Calculated properties

- β-Si3N4(0001) slab with 6.0 NH2 and 6.0 NH surface sites per nm², reaction N-H* + N-InMe2* → (N)2InMe* + CH4 (later ligand exchange; following N-H* + InMe3 → N-InMe2* + CH4; the grafted In is bonded to one N and two NH2 of the surface), simulation cell of area 1.50 nm²: rev-vdW-DF2//r2SCAN+rVV10 (remark: r2SCAN+rVV10 missed its lab check on barriers) activation energy 1.22 eV, reverse barrier height measured from the adsorbed product state 1.64 eV
- H-terminated Ge(100)-(2×1) (one H per dimer atom), etch step (*Ge)2(*GeH)Ge(NH2) + HCl(g) → (*Ge)2GeCl(NH2) + *GeH2 (HCl breaking the Ge-Ge dimer bond), in-plane cell area of 1.28 nm²: r2SCAN+rVV10 (remark: this method missed its lab check on barriers; a higher saddle may lie on the way; a proton is already shared or passed in the adsorbed state) activation barrier relative to the adsorbed reactants 1.77 eV
- α-cristobalite SiO2(101) with 4.9 single silanols per nm², reaction O-AlMe2* + Me2NNH2 → O-AlMe(NHNMe2)* + CH4 (co-reactant's ligand exchange; following O-H* + AlMe3 → O-AlMe2* + CH4; the grafted Al is bonded to one O and one OH of the surface), 1.63 nm² cell: HSE06-D3(BJ)//r2SCAN+rVV10 with a ωB97M-V cluster correction (remark: r2SCAN+rVV10 missed its lab check on barriers) energy barrier relative to the adsorbed reactants 0.99 eV, transition state energy ETS referenced to the non-interacting reactants -0.15 eV, reverse barrier height measured from the adsorbed product state 0.74 eV